Calculated properties

interstitial H near the interface of Si3N4 on the polar faces of Al0.25Ga0.75N, 1.2 Å into the Al0.25Ga0.75N from interface 1, the metal face, (0001), of Al0.25Ga0.75N against Si3N4, bonded to 1 N at charge +1, bonded to 2 Al + 1 Ga at charge -1 / HSE06 (remark: one site in one model; a metastable level; the H stays a proton, with its electrons on the stack's own atoms; its depth differs with its charge; this method missed its lab check) / defect transition level (0/-1) above E_V of Al0.25Ga0.75N 2.36 eV / trap level (0/-1) below E_C of Al0.25Ga0.75N 1.36 eV / thermodynamic transition level ε(0/-1) relative to the valence band maximum of amorphous Si3N4 1.61 eV / energy from the 0/-1 transition level up to the amorphous Si3N4 CBM 2.83 eV
oxygen vacancy (V_O) in the vicinity of the Al2O3/Al0.25Ga0.75N(0001) interface, 1.1 Å into the amorphous Al2O3 from interface 2, the N face, (000-1), of Al0.25Ga0.75N against Al2O3, at a site bonded to 3 Al / r²SCAN (remark: one site in one model; a nearby site is lower; a lower state of another sort isn't counted; the defect moves or rebonds away from this site; a lower structure may be missing; the same calculation in HSE06 missed its lab check) / defect transition level (+2/0) above E_V of Al0.25Ga0.75N 1.08 eV